Compound  Space group  Theory  Lowest optical phonon at the zone centre (negative if imaginary) [cm⁻¹]  Resistivity from phonons at 300 K (in the basal plane) [μΩ cm]  Resistivity from phonons at 300 K (along c) [μΩ cm]  Electron-phonon coupling constant λ  Electrons' mean free path at 300 K [nm]
Zr4CdAg  P4/mmm  PBEsol  62.11  48.40  46.66  0.656  4.046